{"formula": "Sn3O2F2", "sg": "Fdd2", "xc": "HSE06 hybrid DFT", "calculated smallest direct band-gap energy Eg,dir [eV]": 2.67, "calculated Eg (with SOC) [eV]": 1.72}